Calculated properties

* Ti5AuSn3 (Ima2): r²SCAN states at the Fermi level 0.68 per eV per atom
* AlB2-type lutetium diboride (P6/mmm): r²SCAN states at the Fermi level 0.26 per eV per atom
* Y6Si2SbSe3 (C2/m): r2SCAN+rVV10 states at the Fermi level 0.18 per eV per atom
* SrZn2Ga3 (P6/mmm): r²SCAN states at the Fermi level 0.33 per eV per atom
* TaMo2Te4Se2 (R3m): r2SCAN+rVV10 states at the Fermi level 0.24 per eV per atom
* Mg5PdAu4 (P4/mmm): r²SCAN states at the Fermi level 0.27 per eV per atom
* Sb4Se3 (R-3m): r2SCAN+rVV10 states at the Fermi level 0.021 per eV per atom
* Y4AgAu2 (R-3m): r²SCAN states at the Fermi level 0.84 per eV per atom
* CaMg2Zn (P4/nmm): r²SCAN states at the Fermi level 0.48 per eV per atom
* Sc4BiSb3 (I4/mmm): r2SCAN+rVV10 states at the Fermi level 0.15 per eV per atom
* AgCu4F8 (C2/m): r2SCAN+U states at the Fermi level 0.90 per eV per atom
* Mg8Pd2Au (C2/m): r²SCAN states at the Fermi level 0.35 per eV per atom
* Mg3MnAu4 (P4/mmm): r²SCAN states at the Fermi level 0.31 per eV per atom
* Ni12Zn3Al (P4/mmm): r²SCAN states at the Fermi level 0.63 per eV per atom
* RhSe4 (P21/c): r2SCAN+rVV10 states at the Fermi level 0.49 per eV per atom
* Y2Mo3Si4 (P2_1/c): r²SCAN states at the Fermi level 0.32 per eV per atom
* MgSb3 (Pmm2): r2SCAN+rVV10 states at the Fermi level 0.30 per eV per atom
* CsCl-type ScAu: r²SCAN states at the Fermi level 0.59 per eV per atom
* Pd4AgP (C2/c): r²SCAN states at the Fermi level 0.35 per eV per atom
* Mg4AgZn2 (R-3m): r²SCAN states at the Fermi level 0.31 per eV per atom
* Rb2MnAlSe4 (Fddd): r2SCAN+rVV10 states at the Fermi level 0.28 per eV per atom
* Ba8InGa2 (Imm2): r²SCAN states at the Fermi level 0.64 per eV per atom
* SrCaAg4In2 (R-3m): r²SCAN states at the Fermi level 0.41 per eV per atom
* Rb5As2I2 (Cmce): r2SCAN+rVV10 states at the Fermi level 0.63 per eV per atom
* ScCoGa (C2/m): r²SCAN states at the Fermi level 0.46 per eV per atom
* TmMgGa (P-62m): r²SCAN states at the Fermi level 0.11 per eV per atom
* MgPd4Sn2 (R-3m): r²SCAN states at the Fermi level 0.43 per eV per atom
* Ba3MgAg2 (P4/mmm): r²SCAN states at the Fermi level 0.91 per eV per atom
* Ti8MoGa2 (Immm): r²SCAN states at the Fermi level 0.77 per eV per atom
* TaNi6Al (P4/mmm): r²SCAN states at the Fermi level 0.13 per eV per atom
* MgNi2O4 (Cm): r2SCAN+U states at the Fermi level 0.10 per eV per atom
* Sc2V4Fe3C3 (C2/c): r²SCAN states at the Fermi level 0.54 per eV per atom